Computed values

Li2Ti3S6 (C2/m) was studied in r2SCAN meta-GGA, where its nearest neighbours (Ti–S) equals 2.45 Å and its nearest neighbours (Li–S) equals 2.59 Å. SbAs3 (R3m) was studied in r2SCAN+rVV10, where its nearest neighbours (As–As) equals 2.57 Å and its nearest neighbours (Sb–As) equals 2.68 Å. Within r2SCAN meta-GGA, LaHf2CuP4 (Cmcm) is found to have a nearest neighbours (Cu–P) of 2.27 Å, a nearest neighbours (Hf–P) of 2.60 Å and a nearest neighbours (La–P) of 2.89 Å. Within r2SCAN meta-GGA, RbLi3U4S12 (Im-3) is found to have a nearest neighbours (Li–S) of 2.61 Å, a nearest neighbours (U–S) of 2.62 Å and a nearest neighbours (Rb–S) of 3.53 Å. Mn3CoPd12 (P4/mmm) was studied in r2SCAN meta-GGA, where its nearest neighbours (Co–Pd) equals 2.72 Å, its nearest neighbours (Pd–Pd) equals 2.72 Å and its nearest neighbours (Mn–Pd) equals 2.74 Å. Within r2SCAN meta-GGA, Mg5Pd6In (Immm) is found to have a nearest neighbours (Mg–Pd) of 2.73 Å and a nearest neighbours (Pd–In) of 2.77 Å. CoNi2Cu2 (P-3m1) was studied in r2SCAN meta-GGA, where its nearest neighbours (Co–Ni) equals 2.46 Å and its nearest neighbours (Cu–Cu) equals 2.48 Å. Within r2SCAN+rVV10, sodium hexachlorohafnate (Na2HfCl6) (R-3) is found to have a nearest neighbours (Hf–Cl) of 2.46 Å and a nearest neighbours (Na–Cl) of 2.77 Å. RhPtBi2 (P-3m1) was studied in r2SCAN meta-GGA, where its nearest neighbours (Rh–Bi) equals 2.80 Å and its nearest neighbours (Rh–Pt) equals 2.81 Å. BaMg2Pb2 (P4/nmm) was studied in r2SCAN meta-GGA, where its nearest neighbours (Mg–Pb) equals 2.84 Å and its nearest neighbours (Ba–Mg) equals 3.80 Å. Within r2SCAN meta-GGA, SrNiSi (Pnma) is found to have a nearest neighbours (Ni–Si) of 2.21 Å and a nearest neighbours (Sr–Ni) of 2.98 Å. Cs3WF7 (P4/mbm) was studied in r2SCAN+U, where its nearest neighbours (W–F) equals 1.96 Å and its nearest neighbours (Cs–F) equals 2.96 Å.